Calculated properties

Calculations on TiO2 (space group Pnma) (+1.5% shear strain between [100] and [010]) with HSE03 yield a theoretical minimum direct band gap of 4.704 eV. In experiments on unstrained TiO2 (anatase, I41/amd), the smallest direct gap is 3.5 eV. With WC, we obtain for hexagonal diamond Si (+2.4% (0001) biaxial strain) a theoretical minimum direct band gap of 0.549 eV. Measurements on unstrained Si (Fd-3m) find a smallest direct gap of 3.37 eV (0 K, at Gamma point). Calculations on W₂TeO₉ (space group Cmmm) with WC yield a theoretical minimum direct band gap of 1.314 eV. Calculations on Zr₂S₃Se (space group P3m1) with GLLB-SC yield a theoretical minimum direct band gap of 1.922 eV.